* bixbyite In2O3, O_i-Ga_In complex, charge state +2, at the In site coordinated by 6 O at 2.13–2.23 Å: r2SCAN meta-GGA (remark: such values missed their lab check, which had only other elements) initial-state contribution to the In 3d XPS binding-energy shift from the pristine crystal, averaged over 2 atoms 3.4 Å from the defect centre 0.97 eV, initial-state contribution to the In 3d XPS binding-energy shift from the pristine crystal, averaged over 2 atoms 3.5 Å from the defect centre 0.61 eV, initial-state contribution to the In 3d XPS binding-energy shift from the pristine crystal, averaged over 3 atoms 3.7 Å from the defect centre 0.71 eV, In 3d XPS binding energy shift from the pristine host (initial-state approximation, one atom 3.8 Å away from the defect center) 0.68 eV